DFT results

Calculations on Ti$_{6}$AgSn (space group P$\bar{6}$m2) with LDA+SOC (remark: doubtful: it includes the strain energy of another functional's geometry) yield a formation energy of -0.14 eV atom⁻¹.